Computed values

## tetragonal AuAlGeTe4 (I-4, tetragonal), temperature: 600, bands: hse06, carriers: holes, doping: 19
AMSET without the carriers' screening of phonons (r2SCAN's bands fitted to HSE06's, with spin-orbit coupling) results
S (AMSET, p = 10¹⁹ cm⁻³, T = 600 K): 250 uV/K
p-type PF_max (AMSET, 600 K): 17.1 μW/(cm K²)
maximum p-type power factor along the best axis at 600 K from AMSET: 18.0 μW/(cm K²)
AMSET p-type PF_best/PF_worst at 600 K and the optimal doping for the best axis: 1.1
ZT_max (p-type, T = 600 K, κph assumed): 0.55